| Compound | Symmetry | Case | Method | Remark | Result |
|---|---|---|---|---|---|
| Ge2Si5C | Cm | (010) slab, d_slab = 5.5 Å | HSEsol | doubtful: it includes the strain energy of another functional's geometry | E_surf 1.2 J/m2 |
| HfZrCN | I-4m2 | (100) slab, d_slab = 9.2 Å | DFT-LDA | - | D(E) averaged from about 0.2 eV below to about 0.2 eV above EF 0.178 states/eV per atom |
| Hf2Co2Pt2ZnAl | P-4m2 | Li substituting for Zn, 1 in 4 | PBEsol+DMFT | - | largest local d moment surviving at long times in the paramagnet 0.843 μB; largest unscreened (instantaneous) d-shell local moment 1.545 μB |
| SrPd2Si2 | - | (100) film, about 8 Å thick | vdW-DF-cx | - | D(E) averaged from about 0.2 eV below to about 0.2 eV above EF 0.623 states/eV per atom |
| CrGa4 | R-3m | Co substituting for Cr, 1 in 5 | HSE | - | substitutional energy -0.1 eV |
| La3NOS2 | C2/m | Se substituting for S (6-fold site), 1 in 8 | HSE | doubtful: it includes the strain energy of another functional's geometry | substitutional energy 0.2 eV |
| KNCO | R3m | (11-20) slab, d_slab = 12.5 Å | HSE | - | E_surf 0.2 J/m2 |
| BaPtAuAs2 | P4/nmm | neutral vacancy on the gold sublattice (V_Au), 30-site supercell | HSE12s | - | D(E) averaged from about 0.4 eV below to about 0.4 eV above EF 0.306 states/eV per atom |
| SrAu2AgZn2 | P-3m1 | (11-20) slab, d_slab = 8.9 Å | GGA-PBEsol | doubtful | D(E) averaged from about 0.2 eV below to about 0.2 eV above EF 0.450 states/eV per atom |
| MoReS3Te | Pm | - | SOGGA | - | D(E) averaged from about 0.4 eV below to about 0.4 eV above EF 0.438 states/eV per atom |
| Pb2SnSeTe2 | P3m1 | neutral selenium antisite on the tin site (Se_Sn), 24-site supercell | B3LYP | doubtful | calculated max. energy gap near EF 0.612 eV; calculated E_LUMO − E_HOMO 0.612 eV |
| Fe2Pt3 | Fdd2 | (100) surface, 9.2 Å film | r2SCAN+rVV10 | - | D(E) averaged from about 0.2 eV below to about 0.2 eV above EF 0.636 states/eV per atom; degree of spin polarisation around EF -48.65 %; maximum site-projected spin moment 3.447 μB |
| ordered Zr0.5Ti0.5Se2 | P2/m | tantalum on the zirconium site (Ta_Zr), 1/4 substitution | vdW-DF | doubtful: it includes the strain energy of another functional's geometry | substitutional energy 2.1 eV |
| yttrium hexaboride | Pm-3m | tantalum on the yttrium site (Ta_Y), 1/4 substitution | r²SCAN | doubtful: it includes the strain energy of another functional's geometry | substitutional energy 4.7 eV |
| AgZn7Ga4 | P-3m1 | neutral vacancy on the gallium sublattice (V_Ga) (site 2 of 2), 48-site supercell | HSE03 | - | D(E) averaged from about 0.4 eV below to about 0.4 eV above EF 0.284 states/eV per atom |
| Hf5TiN5 | C2/m | (100) surface, 4.7 Å film | HSEsol | - | calculated band gap Eg 0.0 eV |
| Y8SbB18 | C2/m | short dopant–dopant distance | r²SCAN | - | D(E) averaged from about 0.4 eV below to about 0.4 eV above EF 0.242 states/eV per atom |
| Ag2CdSiSe4 | I-42m | antimony on the cadmium site (Sb_Cd), 1/4 substitution | BEEF-vdW | doubtful | M_tot per cell 0.273 μB; maximum site-projected spin moment 0.066 μB |
| La2BiTe | R-3m | (11-20) slab, d_slab = 9.2 Å | MACE-MPA-0 (machine-learned potential) | - | E_surf 0.7 J/m2 |
| Ga7Te10 | R32 | Au substituting for Ga (site 1 of 3), 1 in 14 | AK13 | doubtful | M_tot per cell 0.240 μB; maximum site-projected spin moment 0.071 μB |
| Pd2Au2AgCu2 | C2/m | (001) surface, 17.7 Å film | HSE | - | D(E) averaged from about 0.2 eV below to about 0.2 eV above EF 0.220 states/eV per atom |
| Nb3Au | Pm-3n | Ca substituting for Nb, 1 in 24 | r²SCAN | - | D(E) averaged from about 0.4 eV below to about 0.4 eV above EF 1.045 states/eV per atom |
| BaAg2GeS4 | I222 | (001) slab, d_slab = 11.9 Å | DFT-LDA | - | ionisation energy 5.3 eV |
| AuCu2 | I41/amd | - | r2SCAN+rVV10+SOC | - | D(E) averaged from about 0.4 eV below to about 0.4 eV above EF 0.274 states/eV per atom |
| Nb2PtRh5 | P4/mmm | pair in the far arrangement | r²SCAN | - | E(pair) − E(isolated defects) 0.098 eV |
| CaRuBN | P4/nmm | - | GGA-PBEsol | - | formation energy from the elements -0.7 eV atom⁻¹ |
| Pd4Ag3 | I4/mmm | (101) slab, d_slab = 8.3 Å | HSE | doubtful: it includes the strain energy of another functional's geometry | E_surf 1.3 J/m2 |
| Mg3Y3PtGa2 | P31m | - | optPBE-vdW | - | D(E) averaged from about 0.4 eV below to about 0.4 eV above EF 0.742 states/eV per atom |
| TiW8 | I4/mmm | (110) surface, 13.4 Å film | r²SCAN | - | mean nearest-neighbour (NN) spacing 2.704 Å; distance between the top and bottom atomic planes of the slab 11.14 Å; minimum nearest-neighbour distance 2.674 Å |
| BeTlSbCl6 | P3 | two-dimensional structure, 2 layers thick | EV93 | - | mh* (harmonic average over directions) 5.329 m₀ |
| Pt3Zn2O8 | C2/m | - | r²SCAN | - | cell volume per atom 12 A^3/atom |
| MoAl | Fd-3m | - | r²SCAN | - | formation energy from the elements -0.2 eV atom⁻¹ |